Formula, Symmetry, System, Method, Result, measured
M'-LuTaO₄, -, -, r²SCAN, crystallographic density Dx 9.77 g/cm^3; cohesive energy of the solid 7.47 eV/atom, LuTaO4 (phase not stated): density = 9.75 g/cm³
KLaSiS₄, "P2₁, #4", -, r²SCAN, crystallographic density Dx 3.02 g/cm^3; decomposition energy ΔEd (compound minus competing phases) -49 meV atom⁻¹; cohesive energy of the solid 4.74 eV/atom, "KLaSiS4 (monoclinic): density = 3.127 g/cm³ (single crystal, from X-ray cell)"
Ba₃Si₂As₄, "C2/c, #15", -, r2SCAN+rVV10, crystallographic density Dx 4.69 g/cm^3; decomposition energy ΔEd (compound minus competing phases) -6 meV atom⁻¹; cohesive energy of the solid 4.17 eV/atom, -
CuTeSe, "P2₁3, #198", -, r2SCAN+rVV10, crystallographic density Dx 7.01 g/cm^3; decomposition energy ΔEd (compound minus competing phases) 47 meV atom⁻¹; cohesive energy of the solid 3.19 eV/atom; Fermi-level density of states 0.66 per eV per atom, -
alpha-Bi₂O₃, -, -, r²SCAN, crystallographic density Dx 9.27 g/cm^3; decomposition energy ΔEd (compound minus competing phases) -44 meV atom⁻¹; cohesive energy of the solid 3.90 eV/atom, "density = 9.371 g/cm³ (α (bismite), 298 K, X-ray density), cohesive energy = 3.61 eV per atom (heats of formation)"
Y₁₂Ni₆Pb, "Im3̄, #204", -, r2SCAN+rVV10, crystallographic density Dx 5.90 g/cm^3; decomposition energy ΔEd (compound minus competing phases) -7 meV atom⁻¹; cohesive energy of the solid 4.82 eV/atom; Fermi-level density of states 0.84 per eV per atom, -
La₆As₅Te, "C2/m, #12", -, GGA-PBEsol, crystallographic density Dx 6.34 g/cm^3; decomposition energy ΔEd (compound minus competing phases) -1 meV atom⁻¹; Fermi-level density of states 0.22 per eV per atom, -
Ac₃AlSe₆, "Cmc2₁, #36", -, r2SCAN+rVV10, crystallographic density Dx 6.18 g/cm^3; decomposition energy ΔEd (compound minus competing phases) 29 meV atom⁻¹; cohesive energy of the solid 5.19 eV/atom, -
Li3LaPt2, P6/mmm, -, r²SCAN, crystallographic density Dx 8.41 g/cm^3; decomposition energy ΔEd (compound minus competing phases) 78 meV atom⁻¹; cohesive energy of the solid 3.98 eV/atom; Fermi-level density of states 0.24 per eV per atom, -
Ba(O₂)₂, "C2/c, #15", -, r2SCAN+rVV10, crystallographic density Dx 4.75 g/cm^3; decomposition energy ΔEd (compound minus competing phases) 47 meV atom⁻¹; cohesive energy of the solid 4.00 eV/atom, -
ZnTiN₂, "Pna2₁, #33", -, r²SCAN, crystallographic density Dx 4.90 g/cm^3; decomposition energy ΔEd (compound minus competing phases) -57 meV atom⁻¹; cohesive energy of the solid 5.00 eV/atom, -
Ag₂InTe₃, "P1̄, #2", no spin, r2SCAN+rVV10, crystallographic density Dx 6.30 g/cm^3; cohesive energy of the solid 2.94 eV/atom, -
AgC₃ON₃, "Pbca, #61", -, r²SCAN, crystallographic density Dx 2.85 g/cm^3; decomposition energy ΔEd (compound minus competing phases) 663 meV atom⁻¹; cohesive energy of the solid 4.96 eV/atom, -
Zn₂TaN₃, "Cmc2₁, #36", -, r2SCAN+rVV10, crystallographic density Dx 7.87 g/cm^3; decomposition energy ΔEd (compound minus competing phases) 6 meV atom⁻¹; cohesive energy of the solid 5.07 eV/atom, -
Zn₂Si₂AsP₃, "C2, #5", -, r²SCAN, crystallographic density Dx 3.77 g/cm^3; decomposition energy ΔEd (compound minus competing phases) 4 meV atom⁻¹; cohesive energy of the solid 3.53 eV/atom, -
CuGeAsTe, Pmn21, -, r²SCAN, crystallographic density Dx 5.78 g/cm^3; decomposition energy ΔEd (compound minus competing phases) 15 meV atom⁻¹; cohesive energy of the solid 3.31 eV/atom; Fermi-level density of states 0.14 per eV per atom, -
Mo4O4(PO4)5, Cc, -, r2SCAN+U, crystallographic density Dx 3.21 g/cm^3; decomposition energy ΔEd (compound minus competing phases) 5 meV atom⁻¹, -
La₃Ni₆Zn₅, "Immm, #71", -, r²SCAN, crystallographic density Dx 7.71 g/cm^3; decomposition energy ΔEd (compound minus competing phases) 36 meV atom⁻¹; cohesive energy of the solid 3.70 eV/atom; Fermi-level density of states 0.60 per eV per atom, -
V₂Fe₃Pt₃, "Pmmm, #47", -, r²SCAN, crystallographic density Dx 13.01 g/cm^3; decomposition energy ΔEd (compound minus competing phases) 31 meV atom⁻¹; cohesive energy of the solid 5.47 eV/atom; Fermi-level density of states 0.52 per eV per atom, -
orthorhombic antiperovskite Ba₃SiO, -, -, r2SCAN+rVV10, crystallographic density Dx 4.99 g/cm^3; decomposition energy ΔEd (compound minus competing phases) -32 meV atom⁻¹; cohesive energy of the solid 4.32 eV/atom, -
Zr₅Tl₂C₃, "R3̄m, #166", -, r²SCAN, crystallographic density Dx 8.57 g/cm^3; decomposition energy ΔEd (compound minus competing phases) 0 meV atom⁻¹; cohesive energy of the solid 6.37 eV/atom; Fermi-level density of states 0.27 per eV per atom, -
LiMgN, Pnma, -, r2SCAN+rVV10, crystallographic density Dx 2.44 g/cm^3; decomposition energy ΔEd (compound minus competing phases) -63 meV atom⁻¹; cohesive energy of the solid 3.55 eV/atom, LiMgN (antifluorite type): density = 2.41 g/cm³
V₄Ru₅Zn, "R3̄m, #166", -, r²SCAN, crystallographic density Dx 9.68 g/cm^3; decomposition energy ΔEd (compound minus competing phases) 5 meV atom⁻¹; cohesive energy of the solid 5.52 eV/atom; Fermi-level density of states 0.75 per eV per atom, -
YBiO₄, "P2/c, #13", -, r²SCAN, crystallographic density Dx 7.61 g/cm^3; decomposition energy ΔEd (compound minus competing phases) -7 meV atom⁻¹; cohesive energy of the solid 5.14 eV/atom, -
Y₃₁MoAg₃₂, "Im3̄m, #229", -, r²SCAN, crystallographic density Dx 6.93 g/cm^3; decomposition energy ΔEd (compound minus competing phases) 37 meV atom⁻¹; cohesive energy of the solid 3.80 eV/atom; Fermi-level density of states 0.57 per eV per atom, -
Nb₁₄S₅, "Pnma, #62", -, GGA-PBEsol, crystallographic density Dx 7.98 g/cm^3; decomposition energy ΔEd (compound minus competing phases) -9 meV atom⁻¹; Fermi-level density of states 0.53 per eV per atom, -
Y₅N, "R3̄m, #166", -, r²SCAN, crystallographic density Dx 4.67 g/cm^3; decomposition energy ΔEd (compound minus competing phases) 69 meV atom⁻¹; cohesive energy of the solid 4.82 eV/atom; Fermi-level density of states 0.70 per eV per atom, -
Ni2SbTe, P-6m2, -, r2SCAN+rVV10, crystallographic density Dx 8.71 g/cm^3; decomposition energy ΔEd (compound minus competing phases) 33 meV atom⁻¹; cohesive energy of the solid 4.00 eV/atom; Fermi-level density of states 0.58 per eV per atom, -
Zr₄ZnGa₁₀Al, "P4mm, #99", -, r2SCAN+rVV10, crystallographic density Dx 7.13 g/cm^3; decomposition energy ΔEd (compound minus competing phases) 30 meV atom⁻¹; cohesive energy of the solid 4.25 eV/atom; Fermi-level density of states 0.22 per eV per atom, -
tetragonal Gd₂Mo₃O₁₂, -, -, r2SCAN+U, crystallographic density Dx 4.47 g/cm^3; decomposition energy ΔEd (compound minus competing phases) 12 meV atom⁻¹, Gd2Mo3O12 (phase not stated): density = 4.58 g/cm³ (single crystal)
MoTe16Se7O56, Cm, -, HSE06+D3, crystallographic density Dx 4.94 g/cm^3; decomposition energy ΔEd (compound minus competing phases) 29 meV atom⁻¹, -
V2CuC, P63/mmc, -, r²SCAN, crystallographic density Dx 6.50 g/cm^3; decomposition energy ΔEd (compound minus competing phases) 166 meV atom⁻¹; cohesive energy of the solid 5.48 eV/atom; Fermi-level density of states 0.81 per eV per atom, -